compound & symmetry & system & method & result \\
\hline
BaAu$_2$SnS$_4$ & I222 & - & DFT-PBEsol & frequency of the lowest Γ-point optical mode (negative values denote imaginary frequencies) 38.34 cm⁻¹ \\
YNiAu & P2$_1$/c & Ag$_\text{Au}$, 1-in-8 replacement & PET-OMAD-S (machine-learned potential) & ΔE$_{sub}$ 0.8 eV \\
CuGa$_5$Te$_8$ & C2 & neutral V$_\text{Te}$ (site 3 of 4), supercell of 42 atoms & DFT (r2SCAN) & average outward displacement of the defect's nearest neighbors -0.120 Å; largest atomic shift in the host crystal 0.730 Å \\
IrNi$_3$B$_2$ & - & (100)-oriented film, approx. thickness: 11 Å, orientation: {111} (parent cubic basis) & DFT-PBEsol & a-axis lattice constant 3.506 Å; unit-cell edge length b 6.031 Å; mean NN distance 2.077 Å; geometric thickness (center to center of the outermost atoms) 9.841 Å \\